DFT results

MgCu2I4 (I-42m)
functional: r²SCAN
mean atomic volume: 32.6 Å³/atom

laitakarite (Bi4Se3), germanium-on-bismuth substitution (Ge_{Bi}) (6-fold site), 1/16 substitution
functional: r2SCAN+D3(BJ)
ΔE_sub: 0.51 eV